Simulation summary

formula & symmetry & theory & frequency of the lowest Γ-point optical mode (negative values denote imaginary frequencies) [cm⁻¹] \\
\hline
monoclinic ZrW$_{2}$S$_{2}$Se$_{4}$ & C2 & rVV10 & -101.5 \\